First-principles data

Crystal & Symmetry & Method & Remark & ΔH$_{mix}$ relative to Ba$_{4}$Au$_{2}$O (I4/mmm) and Sr$_{4}$Au$_{2}$O (I4/mmm) [meV per atom] \\
\hline
barium strontium gold oxide Ba$_{3}$SrAu$_{2}$O & Immm, no. 71 & r²SCAN & doubtful: the cell and its end members may not have kept one structure & -13.49 \\